Simulation summary

| Formula | System | Method | Remark | Energy of the adsorbed products relative to the separated reactants [eV] |
|---|---|---|---|---|
| amorphous HfO₂ surface bearing 6.7 OH groups per nm² | reaction [C6H6N]* + ZrCl4 → Cl* + [C6H6N]ZrCl3 at a full inhibitor layer of aniline (bound by aniline + OH* → C6H6N* + H2O; 4.2 per nm²), less one molecule per cell,, 1.19 nm² supercell | optB88-vdW//r²SCAN+rVV10 | not checked against measurements; in the adsorbed product the ligand only bridges to the surface; one patch of a glass that a learned potential made | -0.82 |